Simulation summary

We ran DFT-HSE06 on Cr2BaTl2O8 [R-3m] and found that its theoretical E_gap is 4.03 eV.
We ran DFT-r2SCAN on the Mg3Al4Mo(HPO4)4(PO4)4·8H2O (100) surface [P1] (remark: perhaps lowered by a distortion) and found that its surface energy is 0.65 J m-2.